Compound & System & Functional & Remark & ⟨d_bond⟩ in cation layer 1 from the P+ face [Å] & ⟨d_bond⟩ in cation layer 2 from the P+ face [Å] & ⟨d_bond⟩ in cation layer 3 from the P+ face [Å] & ⟨d_bond⟩ in cation layer 4 from the P+ face [Å] & ⟨d_bond⟩ in cation layer 5 from the P+ face [Å] & ⟨d_bond⟩ in cation layer 6 from the P+ face [Å] \\
\hline
Pca2_1 Hf0.5Zr0.5O2 (011) slab in vacuum (8 cation layers) & polar axis: c, cation order: alternating Hf/Zr planes, biaxial strain: +1.5%, adsorbates: none & r2SCAN+rVV10 & not checked against measurements; it may have no barrier to the lower form; only metastable & 2.038 & 2.131 & 2.137 & 2.138 & 2.129 & 2.128 \\
wurtzite GaN (0001) slab model (space group P63mc, 6 cation layers, no substrate) & 2×2 lateral cell of 35 Å², positive face decorated with NH2⁻ and negative face with H⁺, 1 per face per cell & r2SCAN+rVV10 & not checked against measurements; without spin, though a triplet is lower in r2SCAN+rVV10; it may have no barrier to the lower form; only metastable & 1.960 & 1.941 & 1.943 & 1.943 & 1.939 & 1.912 \\